Q: What does r2SCAN+rVV10 give for the etch step (*Si)2(*SiH)SiF + HF(g) + H2O(g) → (*Si)2SiF2 + *SiH2 + H2O(g) (HF breaking the Si-Si dimer bond, with H2O as the proton's relay; biaxially strained by -2%) on H/Si(100)-(2×1) with H-Si-Si-H dimers (A_cell = 1.14 nm²)?
A: The Δμ⊥ per cell (initial surface → TS, outward positive) is 0.44 e Å, the Hirshfeld charge on the reacting F atom at the transition state is -0.16 e, the Hirshfeld charge on the reacting O atom at the transition state is -0.08 e and the change in outward dipole moment per cell after the reaction step and removal of any gaseous product, relative to the surface before the step is -0.02 e Å.